Computed values

Substitutional silicon on the gallium site (Si_Ga) in NaGaTe2 (I-42d) (sublattice concentration 1/8) was studied in PBEsol+D3(BJ) (remark: doubtful: it includes the strain energy of another functional's geometry), where its substitution energy equals 1.70 eV.
Substitutional manganese on the titanium site (Mn_Ti) in Sn2TiO4 (P4_2/mbc) (sublattice concentration 1/4) was studied in DFT (PBEsol), where its substitution energy equals 4.17 eV.
Within r2SCAN meta-GGA, Sn substituting for Cr (site 1 of 2) in Cr3C2 (Cmcm) (1 in 18) is found to have a substitution energy of 5.10 eV.
Within HSE06+D3(BJ), substitutional chlorine on the sulfur site (Cl_S) (site 2 of 2) in selenium monosulfide (P2_12_12_1) (sublattice concentration 1/16) (remark: doubtful: it includes the strain energy of another functional's geometry) is found to have a substitution energy of 0.56 eV.
Substitutional phosphorus on the tellurium site (P_Te) in V2Te (P4/nmm) (sublattice concentration 1/8) was studied in r2SCAN+D3(BJ), where its substitution energy equals -0.67 eV.
Substitutional titanium on the scandium site (Ti_Sc) in ScNi2AsO6 (R3) (sublattice concentration 1/4) was studied in DFT (PBEsol), where its substitution energy equals 1.79 eV.
Within r2SCAN+SOC, substitutional copper on the gold site (Cu_Au) in AuAg2 (Immm) (sublattice concentration 1/9) (remark: doubtful: it includes the strain energy of another functional's geometry) is found to have a substitution energy of 0.53 eV.
Within BLYP, substitutional scandium on the lanthanum site (Sc_La) in La2RuPt3P4 (P-4m2) (sublattice concentration 1/8) (remark: doubtful: it includes the strain energy of another functional's geometry) is found to have a substitution energy of 1.42 eV.
Substitutional phosphorus on the nitrogen site (P_N) in W3Ni2N (P4_132) (sublattice concentration 1/4) was studied in r2SCAN+rVV10, where its substitution energy equals 3.69 eV.
Substitutional cobalt on the bismuth site (Co_Bi) in GeBi2Te4 (R-3m) (sublattice concentration 1/8) was studied in r2SCAN+rVV10, where its substitution energy equals 1.52 eV.
Within DFT (PBEsol), As substituting for B in BN (F-43m) (1 in 27) is found to have a substitution energy of 12.68 eV.
Substitutional technetium on the ruthenium site (Tc_Ru) (site 1 of 3) in Ru2Ge3 (P-4c2) (sublattice concentration 1/16) was studied in vdW-DF (remark: doubtful: it includes the strain energy of another functional's geometry), where its substitution energy equals 0.81 eV.
Within r2SCAN meta-GGA, S substituting for O (next to 1 Ti and 3 Zn) in Zn2TiO4 (P4322) (1 in 16) is found to have a substitution energy of 2.92 eV.
Sc substituting for Ti in Ti3Ni2Au3 (P-62m) (1 in 9) was studied in PET-OMAD-S (machine-learned potential), where its substitution energy equals -0.54 eV.
Within SevenNet-l3i5 (machine-learned potential), substitutional strontium on the titanium site (Sr_Ti) in α2-trititanium aluminide (sublattice concentration 1/18) is found to have a substitution energy of 2.76 eV.
Within DFT (PBEsol), substitutional zinc on the aluminum site (Zn_Al) in ScFe2Al4 (I4/mmm) (sublattice concentration 1/16) is found to have a substitution energy of 0.17 eV.